monoclinic Cs2 S4 Sn2 Sr1 (space group C2/m, monoclinic), (100) surface, 7.9 Å thick film
functional: hybrid DFT (HSE06)
valence band maximum below the vacuum level: 5.1 eV

K4NaAt5 (space group R-3m), (11-20) surface, 10.0 Å film
functional: HSEsol
valence band maximum below the vacuum level: 5.9 eV

tetragonal As1 Mn1 O8 Y2 (space group I-4m2, tetragonal), (100) surface, 10.6 Å thick film
functional: HISS
valence band maximum below the vacuum level: 8.6 eV

InAlN2 (space group Pna21), (010) surface, 16.6 Å film
functional: HSEsol
valence band maximum below the vacuum level: 6.3 eV